With r²SCAN, we obtain for interstitial hydrogen near the interface between amorphous Al$_2$O$_3$ and the underlying amorphous InGa$_3$Zn$_2$O$_8$ (4.0 Å inside a-InGa$_3$Zn$_2$O$_8$ from interface 1, coordinated by 1 O (q = +1) or by 1 Ga and 1 Zn (q = -1)) (remark: one site in one model; one charge is only metastable; the glass itself may hold the carrier; includes a wider rearrangement of the stack; the same calculation in HSE06 missed its lab check) a transition level above valence band of amorphous InGa3Zn2O8 (+1/-1) of 2.52 eV. With r²SCAN, we obtain for an O vacancy near the interface of amorphous HfO2 on amorphous InGa3Zn2O8 (0.1 Å into the amorphous HfO2 from interface 2) (remark: one site in one model; one charge is only metastable; the same calculation in HSE06 missed its lab check) a transition level above valence band of amorphous InGa3Zn2O8 (+1/0) of 1.73 eV.